Calculations on CrTaO5 (Pnma, orthorhombic) with r2SCAN+U yield a resistivity–mean free path product along the worst axis of 248 ×10⁻¹⁶ Ω m² and a transport spin polarization Pt of 100 %.
With r²SCAN, we obtain for Sc2NiPdGa4 (Amm2) a resistivity–mean free path product along the worst axis of 21.3 ×10⁻¹⁶ Ω m².